At the B2GP-PLYP-D3(BJ)//ωB97X-D3(BJ) level, the gas-phase ion-pair formation e⁻ + SnH2(py) → SnH(py)⁺ + H⁻ + e⁻ (py: pyridine) (remark: not checked against measurements) shows a thermochemical threshold energy at 0 K of 7.71 eV.

At the ωB97X-D3(BJ) level, gaseous SeCl(SH)⁺ (doublet, cation of: chloro(sulfanyl)selenium) shows a Se-Cl distance of 2.080 Å, a Se-S distance of 2.124 Å and a Cl-Se-S angle of 99 degrees.

According to PBEsol (partly with r²SCAN force constants) + T-matrix and Boltzmann transport, substitutional C on the O site in ZnO (zinc(II) oxide) (charge q = 0, 2S = 2, n$_{def}$ = 1×10²⁰ cm⁻³, direction-averaged) (remark: the same calculation in r2SCAN missed its lab check; leaves out scattering by the defect's spin or reorientation; the change in the bonds probably reaches beyond the atoms calculated; from a small supercell, whose images affect the defect strongly) has a reduction of the lattice thermal conductivity at 300 K of 20 % and an added thermal resistivity at 300 K of 5.5 m K/kW.

At the HSE06-D3(BJ)//r²SCAN+rVV10 level, the reaction O-H* + O-Si(OEt)3* → (O)2Si(OEt)2* + EtOH (later ligand exchange; following O-H* + Si(OEt)4 → O-Si(OEt)3* + EtOH; the grafted Si is bonded to one O of the surface) on amorphous SiO$_{2}$ with 4.1×10¹⁴ OH/cm² (A = 1.45 nm² per surface cell) (remark: r2SCAN+rVV10 missed its lab check on barriers; one patch of a glass that a learned potential made) shows an activation barrier of 1.32 eV and a reverse barrier (from the adsorbed products) of 0.67 eV.